{"compound": "elementary step NH₃* + I* → NH₂* + HI* on Mo(110)", "method": "rev-vdW-DF2", "remark": "not checked against measurements", "ΔE_rxn (species adsorbed separately) [eV]": 1.61}